Simulation summary

[PBEsol] intermetallic RhCu₂(001) slab (space group I4/mmm, no. 139), 16.4 Å film: specific surface energy = 2.21 J/m2